First-principles data

When Si replacing Rh at the coherent twin interface with (111) twin plane in metallic rhodium [Fm-3m, No. 225] is calculated with DFT (r2SCAN), the Bader charge on Si at the site closest to the fault plane is 0.65 e, the nearest-neighbor distance of Si on the site nearest the fault plane is 2.658 Å, the Bader charge on Si in the bulk-like region far from the fault is 0.66 e, the shortest bond length of Si in the bulk-like region away from the fault is 2.654 Å and the relaxation volume Ω_rel in the bulk-like region distant from the fault is -1.8 Å³.
When the (Mg_Si + P_Si) complex in beta-silicon nitride (charge -1) is calculated with DFT (r2SCAN), the avg. Bader charge (2 Si sites, 3.3 Å from defect center) is 3.08 e, the avg. Bader charge (2 Si sites, 3.4 Å from defect center) is 3.08 e, the Bader effective charge of an individual N atom at a distance of 3.4 Å from the defect center is -2.32 e, the Bader effective charge of an individual Si atom at a distance of 3.9 Å from the defect center is 3.08 e, the avg. Bader charge (2 Si sites, 4.0 Å from defect center) is 3.08 e and the avg. Bader charge (2 Si sites, 4.4 Å from defect center) is 3.08 e.
We ran r²SCAN on r²SCAN+rVV10 geometries on a surface Si atom (bonded to O and 2 C, and to O of the adsorbate; 1.4 Å below the adsorbate-free surface's top heavy atom) beside reacted acetic acid (turned into C3H7O2 (with CH3 from the slab, on Si)) on TMS-functionalized α-cristobalite SiO2(101) with 2.4 O-TMS and 2.4 OH per nm² (coverage 0.61 per nm²) (remark: one of several forms of this termination; other products may be lower) and found that its ground-state QTAIM charge of Si is 3.01 e and its Bader charge on Si in the core-hole state, including the charge of the hole is 2.61 e.
We ran r²SCAN on r²SCAN+rVV10 geometries on a Si atom (bonded to 3 H and N; one of 3 alike) of intact adsorbed trisilylamine on clean CoSi2(111) with the surface stacking sequence Si/Co/Si (coverage 0.91 per nm²) (remark: at best metastable, as a reacted form is lower) and found that its ground-state QTAIM charge of Si is 2.68 e, its Bader charge on Si in the core-hole state, including the charge of the hole is 1.79 e and its ΔN_Bader of the adsorbate (core-hole state minus ground state, overestimates charge transfer) is 0.54.
We ran r²SCAN on r²SCAN+rVV10 geometries on a Si atom (in SiH; bonded to H, and to O and 2 Ru of the surface) of reacted SiH3 (split into SiH2 (on O and Ru) and H (on Ru)) on (0001) face of ruthenium with 25% of its hcp hollows filled by oxygen in a 2×2 superstructure (coverage 0.99 per nm²) (remark: other products may be lower) and found that its ground-state QTAIM charge of Si is 2.19 e, its Bader charge on Si in the core-hole state, including the charge of the hole is 1.38 e and its ΔN_Bader of the adsorbate (core-hole state minus ground state, overestimates charge transfer) is 1.49.
We ran r²SCAN on r²SCAN+rVV10 geometries on a surface Si atom (bonded to 3 Si, and to N of the adsorbate; 0.4 Å below the adsorbate-free surface's top heavy atom) beside intact adsorbed HNEtMe on bare Si(100), with buckled dimers (p(2×2)) (coverage 0.85 per nm²) and found that its ground-state QTAIM charge of Si is 0.25 e and its Bader charge on Si in the core-hole state, including the charge of the hole is -0.56 e.
When a surface Si atom (bonded to 4 Ni and Si, and to Br of the adsorbate; 0.1 Å above the adsorbate-free surface's top heavy atom) beside reacted SiBr4 (split into Br3Si (on Ni and Si) and Br (on Si)) on clean NiSi(010) slab (Miller indices referred to the Pnma cell with b shortest) (coverage 0.89 per nm²) is calculated with r²SCAN on r²SCAN+rVV10 geometries (remark: the thin slab distorts; the surface is metastable, as it has a lower form; other products may be lower), the ground-state QTAIM charge of Si is 0.75 e and the Bader charge on Si in the core-hole state, including the charge of the hole is -0.11 e.
When the Ti_Hf defect in hafnon (hafnium orthosilicate) (charge 0, atom: Si with 4 O at 1.63 to 1.64 Å, 3.6 Å from the defect) is calculated with DFT (r2SCAN), the Si Bader charge q (ground state) is 3.18 e and the Bader charge difference Δq of Si (defective minus pristine crystal) is -0.01 e.
When substitutional Si on the Ru site in amorphous Ru37Ta37N26 (mean over sites) is calculated with DFT (r2SCAN) (remark: a learned potential made the glass), the QTAIM charge of Si is 0.12 e, the Bader volume of Si is 13.1 Å³, the magnetic moment of the silicon atom, m(Si) is 0.0 μ_B and the distance from Si to its nearest neighbor is 2.12 Å.
We ran r²SCAN on r²SCAN+rVV10 geometries on a Si atom (in C3H9Si; bonded to 3 C, and to O of the surface) of the adsorbed product of the step SiMe3(NMe2) → SiMe3* + NMe2* on p(2×1)-O/Mo(110) (0.5 ML, threefold hollow) (coverage 0.89 per nm²) (remark: the product may have lower forms) and found that its ground-state QTAIM charge of Si is 2.88 e, its Bader charge on Si in the core-hole state, including the charge of the hole is 2.20 e and its ΔN_Bader of the adsorbate (core-hole state minus ground state, overestimates charge transfer) is 0.47.
We ran r²SCAN on r²SCAN+rVV10 geometries on a Si atom (in Cl3Si; bonded to 3 Cl, and to O of the surface) of reacted SiCl4 (split into Cl3Si (on Al and O) and Cl (on Al)) on pristine (0001) facet of α-phase Al2O3 (coverage 0.73 per nm²) (remark: other products may be lower) and found that its ground-state QTAIM charge of Si is 2.98 e, its Bader charge on Si in the core-hole state, including the charge of the hole is 2.59 e and its ΔN_Bader of the adsorbate (core-hole state minus ground state, overestimates charge transfer) is 0.29.
We ran r²SCAN on r²SCAN+rVV10 geometries on a surface Si atom (bonded to 3 Ge, and to S of the adsorbate; 0.5 Å below the adsorbate-free surface's top heavy atom) beside reacted H2S (split into SH (on Si) and H (on Ge)) on bare Si0.5Ge0.5(100), with buckled dimers (p(2×2)) (coverage 0.82 per nm²) (remark: one random arrangement of the alloy; other products may be lower) and found that its ground-state QTAIM charge of Si is 0.90 e and its Bader charge on Si in the core-hole state, including the charge of the hole is -0.10 e.
We ran r²SCAN on r²SCAN+rVV10 geometries on a surface Si atom (bonded to 4 Ti and 2 Si, and to Mg of the adsorbate; level with the adsorbate-free surface's top heavy atom; one of 2 alike) beside intact adsorbed MgCp2 on clean (001) face of TiSi2 in the C54 structure (coverage 0.64 per nm²) (remark: the thin slab distorts; the surface is metastable, as it has a lower form; partly dissociated, with a bond stretched by over 18%) and found that its ground-state QTAIM charge of Si is -0.78 e and its Bader charge on Si in the core-hole state, including the charge of the hole is -1.18 e.
When a Si atom (in C3H9Si; bonded to 3 C, and to O of the surface) of the adsorbed product of the step O-H* + SiMe3(NMe2) → O-SiMe3* + HNMe2 on hydroxylated (001) face of anatase-phase TiO2 bearing 4.7 terminal OH groups per square nanometer (coverage 0.78 per nm²) is calculated with r²SCAN on r²SCAN+rVV10 geometries (remark: the real surface's full reconstruction is left out; the product may have lower forms), the ground-state QTAIM charge of Si is 2.90 e, the Bader charge on Si in the core-hole state, including the charge of the hole is 2.18 e and the ΔN_Bader of the adsorbate (core-hole state minus ground state, overestimates charge transfer) is 0.22.
We ran DFT (r2SCAN) on the Si_Mo defect in dimolybdenum nitride [I4_1/amd, No. 141] and found that its q_Bader(Si) is 1.01 e, its Si site moment, m(Si) is 0.0 μ_B, its trace of the relaxation volume tensor is -1.6 Å³ and its nearest Si–N separation is 1.89 Å.
When Si replacing N at the coherent twin interface with (111) twin plane in boron nitride [F-43m, No. 216] (a rotation twin, charge -1) is calculated with DFT (r2SCAN), the Bader charge on Si at the site closest to the fault plane is 2.65 e, the nearest-neighbor distance of Si on the site nearest the fault plane is 1.786 Å, the Bader charge on Si in the bulk-like region far from the fault is 2.67 e and the shortest bond length of Si in the bulk-like region away from the fault is 1.785 Å.
We ran DFT (r2SCAN) on a Si atom (bonded to 2 O at 1.68 to 1.70 Å, 1 Si at 2.39 Å and 2 W at 2.52 to 2.74 Å; 2.0 Å into the amorphous SiO2 from the electrode's outer plane) in a stack of amorphous SiO2 between W(110) electrodes with 1.8 more O per nm² (remark: one small model of the interface; the stack has a lower, rebuilt form) and found that its ground-state QTAIM charge of Si is 1.68 e and its core-hole-induced increase in on-site electron occupation for bands within about 1 eV of EF is 0.05.
We ran DFT (r2SCAN) on the (Al_Si + V_O) complex in sinoite (disilicon dinitride oxide) (charge -1, atom: Si with 3 N at 1.78 to 1.79 Å, 1.4 Å from the defect) (remark: the vacancy's electrons may be shared out unevenly) and found that its Si Bader charge q (ground state) is 1.67 e and its Bader charge difference Δq of Si (defective minus pristine crystal) is -1.46 e.
When F on C's site next to interstitial F in 4H-SiC [P63mc] (4H polytype, charge +2, on the C site with 4 Si at 1.89 Å, atom: Si with 1 F at 1.80 Å and 3 C at 1.82 to 1.85 Å, 1.8 Å from the defect) is calculated with DFT (r2SCAN), the Si Bader charge q (ground state) is 2.80 e and the Bader charge difference Δq of Si (defective minus pristine crystal) is 0.06 e.
When Si migration by the interstitial mechanism in TiC [Fm-3m] is calculated with DFT (r2SCAN), the q_Bader(Si) at the transition state is 2.05 e, the m_Si at the TS is 0.0 μ_B, the saddle-point relaxation volume is 19.3 Å³, the d_min(Si-C) at the TS is 1.73 Å and the d_min(Si-Ti) at the TS is 2.07 Å.
When a Si atom (bonded to 2 H and 2 Cl, and to 2 Cu of the surface) of intact adsorbed SiH2Cl2 on clean (111) surface of copper (coverage 1.14 per nm²) is calculated with r²SCAN on r²SCAN+rVV10 geometries, the ground-state QTAIM charge of Si is 2.22 e, the Bader charge on Si in the core-hole state, including the charge of the hole is 1.16 e and the ΔN_Bader of the adsorbate (core-hole state minus ground state, overestimates charge transfer) is 1.03.